Calculated properties

| Formula | Space group | Case | Theory | Result | experimental value |
|---|---|---|---|---|---|
| HgMo3Se6 | P-6m2 | - | r2SCAN+rVV10 | computed band gap 0.59 eV | - |
| La4CH2Br2 | R-3m | - | r2SCAN | spin polarisation of the current, negative for the minority spin 0.0 %; lowest plasma frequency of any direction 1.08 eV; highest plasma frequency of any direction 3.19 eV; resistivity times mean free path 24.2 10⁻¹⁶ Ω m²; resistivity times mean free path, along the best axis 17.4 10⁻¹⁶ Ω m²; resistivity times mean free path, along the worst axis 110.7 10⁻¹⁶ Ω m² | - |
| PbGeO3 | R-3 | - | r2SCAN+rVV10, averaged at 300 K | mean hole mass 0.95 mₑ | - |
| LaAgGeS4 | Ama2 | - | at 0 K, r2SCAN+rVV10 | largest clamped Pockels coefficient r 5.32 pm/V; clamped n³r in the best direction 93.3 pm/V; largest clamped n³r over the permittivity along the field 6.98 pm/V | - |
| PbSn(CN2)2 | Pmc21 | - | r2SCAN+rVV10 | mean electron effective mass 0.68 m_e | - |
| KI3Cl2 | Cmcm | - | HSE06 | computed least direct gap 2.39 eV | - |
| sulvanite-type Cu3NbS4 | P-43m | temperature: 300, bands: hse06, carriers: electrons, doping: 19 | strained cells' stresses (r2SCAN) | longitudinal modulus, as AMSET was given it 80 GPa | - |
| KSc3Bi2Te2 | R-3m | - | PBEsol | phonon-limited resistivity at 300 K along the best direction 37.04 μΩ cm; ratio of the highest to the lowest resistivity by direction 14.70; phonon-limited resistivity at 77 K by Ziman's formula 8.76 μΩ cm; rise of the phonon-limited resistivity with temperature at 300 K 0.36 % per K; Drude lifetime of the electrons at 300 K 27.3 fs; plasma energy in PBEsol 1.83 eV | - |
| NaInS2 | R-3m | temperature: 300, bands: hse06, carriers: holes, doping: 19 | strained cells' stresses (r2SCAN) | longitudinal modulus, as AMSET was given it 97 GPa | - |
| Na2(NO2)(NO3) | P1 | - | PBEsol | volume 13.4 Å³/atom | - |
| C9H | C2/m | - | r2SCAN | density 2.23 g/cm³; energy above competing phases 87 meV/atom; cohesive energy 7.03 eV/atom; states at Fermi level 0.01 per eV per atom | - |
| NiAlSi2 | P3m1 | - | r2SCAN+rVV10 | net magnetic moment 0.00 μB/atom | - |
| Mn3B4 | Immm | - | phonons alone in PBEsol, with the spins held in order, at 300 K | phonon-limited mean free path of electrons at 300 K 3.2 nm; phonon-limited resistivity at 300 K 33.83 μΩ cm | resistivity 62 μΩ cm (293 K) |
| Ca4BiO(BO3)3 | Cm | - | r2SCAN | density 4.06 g/cm³; energy above competing phases 12 meV/atom; cohesive energy 6.06 eV/atom | - |
| AgTiO2F | Ima2 | - | DD-r2SCANH with spin-orbit coupling | excess of the least direct gap over the band gap by DD-r2SCANH 0.11 eV | - |
| Sc6Ni7Al16 | Fm-3m | - | r2SCAN | density 4.24 g/cm³; energy above competing phases 12 meV/atom; cohesive energy 4.58 eV/atom; states at Fermi level 0.55 per eV per atom | - |